compound, symmetry, functional, result
CaPt2SnSb, No. 11, DFT-r2SCAN, worst-axis ρ0λ 23.7 ×10⁻¹⁶ Ω m²
AgCuF4, I4/mcm, r²SCAN+U, worst-axis ρ0λ 38.2 ×10⁻¹⁶ Ω m²; charge-current spin polarization Pj 100 %
Ba4MgAg3, Pmm2, DFT-r2SCAN, worst-axis ρ0λ 59.7 ×10⁻¹⁶ Ω m²
Rh2ZrSn, No. 139, DFT-r2SCAN, worst-axis ρ0λ 42.7 ×10⁻¹⁶ Ω m²
Ca2Zn2In, No. 65, DFT-r2SCAN, worst-axis ρ0λ 31.9 ×10⁻¹⁶ Ω m²
LaMg2Ge, No. 123, DFT-r2SCAN, worst-axis ρ0λ 16.5 ×10⁻¹⁶ Ω m²
Sr2Ag17, No. 166, DFT-r2SCAN, worst-axis ρ0λ 18.7 ×10⁻¹⁶ Ω m²
La2RhSe, No. 63, r²SCAN+rVV10, worst-axis ρ0λ 100 ×10⁻¹⁶ Ω m²
Ti2FeRh9, No. 123, DFT-r2SCAN, worst-axis ρ0λ 10.6 ×10⁻¹⁶ Ω m²; charge-current spin polarization Pj -7 %
SrPdP2, No. 63, DFT-r2SCAN, worst-axis ρ0λ 45.8 ×10⁻¹⁶ Ω m²
ScHfPd4, No. 12, DFT-r2SCAN, worst-axis ρ0λ 16.0 ×10⁻¹⁶ Ω m²
ErPdAl, Pnma, DFT-r2SCAN, worst-axis ρ0λ 26.2 ×10⁻¹⁶ Ω m²
Cu5Au2Zn2, C2, DFT-r2SCAN, worst-axis ρ0λ 11.7 ×10⁻¹⁶ Ω m²
ordered Ba0.5Sr0.5Ag2, No. 71, DFT-r2SCAN, worst-axis ρ0λ 29.9 ×10⁻¹⁶ Ω m²
Ti2Co5GaB2, No. 127, DFT-r2SCAN, worst-axis ρ0λ 42.6 ×10⁻¹⁶ Ω m²; charge-current spin polarization Pj 64 %
YTi2Zn9, No. 166, DFT-r2SCAN, worst-axis ρ0λ 20.5 ×10⁻¹⁶ Ω m²; charge-current spin polarization Pj -18 %
Sc2Pd12Ge7, P-6, DFT-r2SCAN, worst-axis ρ0λ 35.5 ×10⁻¹⁶ Ω m²
NbWNi14, No. 123, DFT-r2SCAN, worst-axis ρ0λ 25.2 ×10⁻¹⁶ Ω m²; charge-current spin polarization Pj 15 %
Pd6InAs, No. 123, DFT-r2SCAN, worst-axis ρ0λ 37.0 ×10⁻¹⁶ Ω m²
RhPd3B2, No. 6, DFT-r2SCAN, worst-axis ρ0λ 27.9 ×10⁻¹⁶ Ω m²
Sr3Pt4Ge4, No. 71, DFT-r2SCAN, worst-axis ρ0λ 56.2 ×10⁻¹⁶ Ω m²
LaPt2GeSi, No. 129, DFT-r2SCAN, worst-axis ρ0λ 71.6 ×10⁻¹⁶ Ω m²
Ti3ZnN, No. 194, DFT-r2SCAN, worst-axis ρ0λ 37.5 ×10⁻¹⁶ Ω m²
Co3Si, No. 62, DFT-r2SCAN, worst-axis ρ0λ 36.5 ×10⁻¹⁶ Ω m²; charge-current spin polarization Pj 17 %
Mg3AgZn, Pmmn, DFT-r2SCAN, worst-axis ρ0λ 13.9 ×10⁻¹⁶ Ω m²
VMoNi2, No. 123, DFT-r2SCAN, worst-axis ρ0λ 9.62 ×10⁻¹⁶ Ω m²
In5Se, No. 123, DFT-r2SCAN, worst-axis ρ0λ 28.9 ×10⁻¹⁶ Ω m²
Bi3O2(PO4)2, No. 2, DFT-r2SCAN, worst-axis ρ0λ 284 ×10⁻¹⁶ Ω m²; charge-current spin polarization Pj -86 %
Ba3In2Sn4, No. 12, DFT-r2SCAN, worst-axis ρ0λ 218 ×10⁻¹⁶ Ω m²
Sc5Pd2Bi, No. 140, DFT-r2SCAN, worst-axis ρ0λ 43.5 ×10⁻¹⁶ Ω m²
Sr3Pt2Zn9, No. 71, DFT-r2SCAN, worst-axis ρ0λ 26.7 ×10⁻¹⁶ Ω m²
MgPd4In, No. 65, DFT-r2SCAN, worst-axis ρ0λ 11.8 ×10⁻¹⁶ Ω m²